First-principles data

Q: What does DD-PBE0 on r²SCAN geometries give for an extra Ca atom in amorphous silicon oxycarbide with 9% C and no H (charge +2, mean over cells) (remark: not checked against measurements; the glass is a bond-switching model)?
A: The overall barrier to travel 10 Å from the most stable position is 1.54 eV.

Q: What does r²SCAN+rVV10 on r²SCAN geometries give for Ba interstitial in carbon-doped oxide (SiCOH) with CH3:Si = 2:3 (charge state +2, averaged over cells) (remark: not checked against measurements; the glass is a bond-switching model; a saddle is unconfirmed)?
A: The overall barrier to travel 10 Å from the most stable position is 1.81 eV.

Task: estimate the HSE06 on r²SCAN geometries result for an extra Co atom in amorphous hydrogenated SiC (SiC:H) containing 42% H (charge state 0, averaged over cells) (remark: not checked against measurements; the glass is a bond-switching model; a lower path may be missing).
Answer: overall barrier to travel 10 Å from the most stable position 2.04 eV

Q: What does DFT-r2SCAN give for interstitially incorporated Ru in amorphous La₂O₃ (charge state +2, averaged over cells) (remark: not checked against measurements; a learned potential made the glass; a lower path may be missing; a saddle is unconfirmed; may be too low, as a lower state was found)?
A: The overall barrier to travel 10 Å from the most stable position is 5.42 eV.

Task: estimate the DD-PBE0 on r²SCAN geometries result for an interstitial Na in p-OSG (SiCOH), CH3/Si = 2/3 (charge state +1, averaged over cells) (remark: not checked against measurements; the glass is a bond-switching model; a saddle is unconfirmed).
Answer: overall barrier to travel 10 Å from the most stable position 0.64 eV

Task: estimate the DD-PBE0 on r²SCAN geometries result for interstitially incorporated Li in amorphous Sc₂O₃ (charge state +1, averaged over cells) (remark: not checked against measurements; a learned potential made the glass).
Answer: overall barrier to travel 10 Å from the most stable position 1.32 eV

Q: What does r²SCAN+rVV10 on r²SCAN geometries give for an Al atom inserted into amorphous SiOCN containing 11% H (charge state 0, averaged over cells) (remark: not checked against measurements; the glass is a bond-switching model; a lower path may be missing)?
A: The overall barrier to travel 10 Å from the most stable position is 2.88 eV.

Q: What does r²SCAN+rVV10 on r²SCAN geometries give for Ni_i in a-SiN:H ([H] = 20 at.%) (charge state +1, averaged over cells) (remark: not checked against measurements; the glass is a bond-switching model)?
A: The overall barrier to travel 10 Å from the most stable position is 1.56 eV.

Q: What does HSE06 on r²SCAN geometries give for a single Ga interstitial in H-free a-SiOC containing 9% C (charge state +1, averaged over cells) (remark: not checked against measurements; the glass is a bond-switching model)?
A: The overall barrier to travel 10 Å from the most stable position is 0.45 eV.

Q: What does PBEsol on r²SCAN geometries give for Cd_i in a-SiN:H ([H] = 20 at.%) (charge state 0, averaged over cells) (remark: not checked against measurements; the glass is a bond-switching model; a lower path may be missing)?
A: The overall barrier to travel 10 Å from the most stable position is 2.32 eV.

Task: estimate the PBEsol on r²SCAN geometries result for interstitially incorporated Mg in amorphous SiO₂ (charge state +2, averaged over cells) (remark: not checked against measurements; a learned potential made the glass).
Answer: overall barrier to travel 10 Å from the most stable position 1.23 eV

Q: What does r²SCAN+rVV10 on r²SCAN geometries give for interstitially incorporated Cu in amorphous ZrO₂ (charge state +1, averaged over cells) (remark: not checked against measurements; a learned potential made the glass)?
A: The overall barrier to travel 10 Å from the most stable position is 2.16 eV.